Calculated properties

amorphous 2:1:3 indium-gallium-zinc oxide, Ga atom (bonded to 4 O; 3.00 Å from the defect) at interstitial H (charge -1; as a hydroxyl; nearest metals Zn at 2.3 Å, Zn at 2.4 Å, Ga at 2.7 Å, Zn at 2.9 Å and Ga at 3.0 Å) / HSE06 on r²SCAN geometries (remark: such values missed their lab check; a learned potential made the glass; it may ionize in a larger cell; metals trap two of the electrons, and in HSE06 such forms are almost never as stable as charge +1) / quadrupole coupling C_Q of ⁷¹Ga: 13.8 MHz
RuCp2 adsorbed on GaN(0001), with three F for every four top Ga atoms, undissociated, 0.95 molecules/nm² / ωB97M-V//r²SCAN+rVV10 (remark: not checked against measurements; the slab has an unscreened polarization field; a bond of the surface opens) / adsorption energy (negative if bound): -1.43 eV
alpha-quartz silica, defect pair of a vacant oxygen site and a substitutional carbon impurity at the silicon site (Va(O)–C(Si)), μ_tot(q = +2) = 0 μB, μ_tot(q = +1) = 1 μB, q = +2 in a metastable atomic configuration / HSE (remark: one charge is never the lowest (negative U); such energies were too low in their lab check) / vertical emission energy if radiative (electron capture at charge +2): 1.93 eV / vertical photoionization energy (electron release from charge +1): 7.03 eV / vertical emission energy if radiative (hole capture at charge +1): 0.79 eV / vertical photoionization energy (hole release from charge +2): 5.89 eV
phosphorus substituting for silicon with added hydrogen close to the interface of SiO2 with the (0001) and (000-1) faces of 4H-SiC, at a depth of 0.8 Å in 4H-SiC, measured from interface 1 between its Si face (0001) and SiO2 / HSE (remark: one site in one model; shallow levels aren't counted; its depth differs with its charge) / stable charge with the Fermi level at the VBM of 4H-SiC: 2 e / stable charge with the Fermi level at the CBM of 4H-SiC: 0.00 e
WS2, recoiling S atom, 2H polytype, bonded to 3 W, 150-atom cell at 0 K, at r2SCAN+rVV10's lattice, kicked about 3° off [0001], 47° from pointing at a bonded neighbour, on a line that passes 0.2 Å from the S atom 3.1 Å ahead, one trajectory after a recoil of 35.7 eV / HSE06 on r²SCAN geometries (remark: not checked against measurements) / energy stored in the relaxed damage: 6.57 eV
HF-assisted hydrolysis of the Si-O bond of Si(OH)3-OH in aqueous solution, 3 extra explicit H2O, [etchant] = 1 M, associative pathway / r²SCAN-D4/SMD//B3LYP-D4 (remark: this method missed its lab check) / Gibbs energy of the reactant complex relative to the separated reactants (25 °C): 12.4 kJ/mol / Gibbs energy of the first transition state relative to the separated reactants (Si-O forms, 25 °C): 61.8 kJ/mol / Gibbs energy of the first intermediate relative to the separated reactants (adduct, 25 °C): 57.0 kJ/mol / Gibbs energy of the second intermediate relative to the separated reactants (adduct, 25 °C): 71.3 kJ/mol / Gibbs energy of the third intermediate relative to the separated reactants (adduct, 25 °C): 56.8 kJ/mol / Gibbs energy of the product complex relative to the separated reactants (25 °C): 14.1 kJ/mol
gas-phase dissociation NbF4(NHMe) → NbF4 + NHMe / CCSD(T)//ωB97X-D3(BJ) (remark: not checked against measurements) / bond dissociation energy at 0 K: 3.43 eV
single Au atom adsorbed on the Cu(110) surface at a biaxial tensile strain of 3% / transition-state theory on r²SCAN+rVV10 (remark: not checked against measurements) / rate per path of hopping in the easiest direction (25 °C): 610000 s⁻¹ / rate per path of hopping in the easiest direction (100 °C): 1.2e+07 s⁻¹ / rate per path of hopping in the easiest direction (250 °C): 3.3e+08 s⁻¹ / rate per path of hopping in the easiest direction (400 °C): 2.1e+09 s⁻¹
freestanding Hf0.5Zr0.5O2 membrane with (001) faces and 6 cation layers, derived from the antipolar orthorhombic Pbca polymorph, orientation referred to a 10.0 × 5.2 × 5.1 Å cell, alternate Hf and Zr planes, clean slab, 1 Sr replacing Hf and 1 O vacancy per 53 Å² lateral cell, dopants in the second cation plane / one-shot HSE06 on r²SCAN+rVV10 orbitals and geometries (remark: not checked against measurements; includes a lasting rearrangement of the host) / solution energy (taking up rock-salt SrO and giving off monoclinic HfO2): -0.597 eV per Sr
rhombohedral lanthanum aluminate (space group R-3c, #167), diffusion of interstitial lithium, path: the lowest for long-range travel, charge +1 / GGA-PBEsol (remark: rough, as the host's stress is far from linear; depends on the cell's size; not checked against measurements) / lowest principal value of the saddle's elastic dipole less the ground state's orientation average (positive if it expands the crystal): -8.1 eV / middle principal value of the saddle's elastic dipole less the ground state's orientation average (positive if it expands the crystal): -4.7 eV / highest principal value of the saddle's elastic dipole less the ground state's orientation average (positive if it expands the crystal): 20.4 eV
amorphous GaZnO_x (Ga/Zn = 1/2), O atom (bonded to 1 Ga and 3 Zn; 3.30 Å from the defect) at an O vacancy holding two H (charge 0; as two H on metals; the missing O was bonded to 4 Zn; nearest metals Zn at 1.6 Å, Zn at 1.8 Å, Zn at 2.3 Å, Zn at 2.6 Å and Zn at 3.4 Å) / r²SCAN (remark: not checked against measurements; a learned potential made the glass; with the core hole its sign may differ) / initial-state O 1s binding-energy shift (relative to its element's mean in the defect-free film): 0.03 eV / initial-state O 1s binding-energy shift (relative to the same atom without the defect): 0.56 eV
hydroxylated monoclinic HfO2(001), with 7.6 bridging OH per nm², recoil ejection of O from the surface, kick along the outward normal to the O atom, which has 3 O-Hf bonds to the surface and lies 2.22 Å below the highest atom, 1.06 nm² cell at 0 K / r²SCAN molecular dynamics (remark: not checked against measurements) / outward kinetic energy left to the O once it has escaped (estimated after a recoil of 12.76 eV): 0.33 eV / outward kinetic energy left to the O once it has escaped (estimated after a recoil of 14.17 eV): 2.22 eV